Simulation summary

1. orthorhombic In2BrCl in Amm2, #38: HSE06 assured HSE06 hole DOS effective mass 0.42 m_e